First-principles data

The etch step (*O)2SiCl2 + Cl2(g) → (*O)SiCl3 + *OCl (Cl2 breaking the Si-O back bond) on hydroxylated (0001) surface of α-quartz SiO2 with 9.7 geminal Si-OH groups per nm² (lateral cell size: 1.44 nm²) was studied in RPBE//r²SCAN+rVV10 (remark: r2SCAN+rVV10 missed its lab check on barriers; a lower path may exist), where its activation barrier relative to the adsorbed reactants equals 2.81 eV, its transition-state energy relative to the separated reactants equals 2.98 eV, its reverse barrier equals 0.14 eV and its overall energy barrier (largest rise from any state to a later one) equals 2.98 eV.

the protonolysis reaction Rh(CH2CHCH2)3(g) + H2O2(g) → Rh(CH2CHCH2)2(OOH)(g) + CH3CHCH2(g) was studied in transition-state theory with Eckart tunneling on ωB97M-V//ωB97X-D3(BJ) (remark: this method missed its lab check on rates), where its base-10 logarithm of the limiting high-pressure rate constant k_∞ in cm³ molecule⁻¹ s⁻¹ at 100 °C equals -20.9, its base-10 logarithm of the limiting high-pressure rate constant k_∞ in cm³ molecule⁻¹ s⁻¹ at 200 °C equals -19.7, its base-10 logarithm of the limiting high-pressure rate constant k_∞ in cm³ molecule⁻¹ s⁻¹ at 300 °C equals -18.8 and its base-10 logarithm of the limiting high-pressure rate constant k_∞ in cm³ molecule⁻¹ s⁻¹ at 400 °C equals -18.2.